Task: estimate the PBE0-D3(BJ)//ωB97X-D3(BJ) result for the gas-phase dissociation ZrF(NMe2)2 → Zr(NMe2)2 + F (remark: not checked against measurements; a ground state's spin is unsure).
Answer: energy required to break the bond at T = 0 K 6.83 eV

Q: What does HSE06-D3(BJ)//r²SCAN+rVV10 give for the etch step Cl(g) → Cl (on the site's own Si), with none of the surface's bonds parted (the first reaction of Cl• near the Si-Si back bond of (*Si)3SiCl) on Si(111) with a full layer of H, one on each top Si atom (1.15 nm² supercell) (remark: this method missed its lab check on barriers; a barrierless path may exist; a structure isn't fully relaxed; another bond may react more easily; its electronic state is in doubt; semilocal DFT tends to lower or remove radicals' barriers; the etchant has already bound at the start; the saddle may be that of another motion)?
A: The activation barrier relative to the initial state is 0.48 eV.

Task: estimate the rev-vdW-DF2 result for the reaction SiH3Cl* → SiH3* + Cl* on Si-terminated NiSi2(111).
Answer: TS Si···Cl distance (bond cleavage) 2.26 Å, ν$_{imag}$ of the transition state (magnitude, slab frozen) 133 cm⁻¹, net Bader charge on the adsorbate in the activated complex -0.19 e and change in forward activation energy on including zero-point energy -0.04 eV

Q: What does DFT (r2SCAN) give for H_i in a-Ga-Zn-O (Ga:Zn = 1:1) (charge +1 (hydroxyl), O–Zn bond lengths 2.05 and 2.05 Å, O–Ga 2.19 Å, H to next O 2.0 Å) (remark: a learned potential made the glass; this method's wavenumbers just missed their lab check)?
A: The harmonic ν(O-H) is 3515 cm⁻¹, the d(O–H) is 0.977 Å and the H Bader charge is 0.59 e.

Q: What does DFT (r2SCAN) give for an O vacancy holding one H in amorphous In-Ga oxide (In:Ga = 1:1) (charge -1, with H bonded to Ga at 1.62 Å, Ga at 1.89 Å, and 2.50 Å from the nearest O) (remark: a learned potential made the glass; this method's wavenumbers just missed their lab check)?
A: The highest harmonic vibrational frequency of H is 1677 cm⁻¹ and the H Bader charge is -0.48 e.

Q: What does transition-state theory on HSE06-D3(BJ)//r²SCAN+rVV10 give for the reaction SiH4(g) → SiH3* + H* (dissociative adsorption) at the two atoms of one dimer (bare Si and bare Si) on clean Si(001)-2×1, with one Ga atom in the nearest like top site that isn't bonded to the site (2.36 nm² cell) (remark: r2SCAN+rVV10 missed its lab check on barriers)?
A: The log10 of the rate constant in s⁻¹ from the adsorbed state at 800 °C is 10.4 and the log10 of the rate constant in s⁻¹ from the adsorbed state at 1000 °C is 10.7.

Q: What does r²SCAN+rVV10 give for a surface Ir atom (bonded to H and 9 Ir; 0.1 Å above the adsorbate-free surface's top heavy atom) beside the adsorbed product of the step H2O → OH* + H* (H2O dissociates at a bond to H) on bare Ir(111) (coverage 0.98 per nm²) (remark: the product may have lower forms)?
A: The length of the Ir–H bond is 1.59 Å, the shortest Ir–Ir bond length is 2.68 Å and the max. Ir-Ir bond distance is 2.75 Å.

Task: estimate the hybrid DFT (HSE06) result for a Si atom (bonded to 3 O at 1.71 to 1.84 Å; 0.0 Å from the defect's centre; 4.7 Å into the amorphous SiO2 from the interface at the Si face (0001) of 4H-SiC) at a Si dangling bond (backed by three O) (charge -1; 4.7 Å into the amorphous SiO2 from the interface at the Si face (0001) of 4H-SiC) in a stack of SiO$_{2}$ on the basal planes of 4H-SiC (remark: one small model of the interface).
Answer: IAO partial charge on Si in the ground state 0.80 e

Q: What does ωB97M-V//ωB97X-D3(BJ) give for the gas-phase dissociation GaHMeCl⁻ → GaMeCl + H⁻ (remark: not checked against measurements)?
A: The ΔE of dissociation at 0 K is 3.07 eV.

Task: estimate the HSE06 (relaxed in HSE06) result for interstitial F in amorphous InGaZnO4 of low density (5.24 g/cm³) (at a site where it rests at charge -1 as a fluoride ion, with F bonded to Ga at 2.11 Å, In at 2.17 Å, In at 2.25 Å, Fermi level at the conduction band minimum, against ½F2) (remark: a learned potential made the glass; not checked against measurements; one site in one model).
Answer: formation energy at charge -1 -2.87 eV

Task: estimate the DFT (PBEsol) result for randomly distributed H interstitials in rhodium aluminide (RhAl) (space group Pm$\bar{3}$m) (c = 6.1/100 per lattice site).
Answer: RMS atomic displacement from lattice sites 0.07 Å, largest principal strain against the perfect crystal at equal volume (in any cell, uncertain by up to 2 points) 2.1 %, average number of Rh neighbors per interstitial atom 2 and average number of Al neighbors per interstitial atom 0.7

Task: estimate the RPBE//rev-vdW-DF2 result for the loss of SiI from cyclo[C(CH$_{2}$CH$_{3}$)(SiI)CHCHCHCH](a) to give EtCp(a) + SiI(a) on CoSi$_{2}$ (Si-terminated (111) surface).
Answer: intrinsic activation energy of the surface step, from the adsorbed reactant 0.54 eV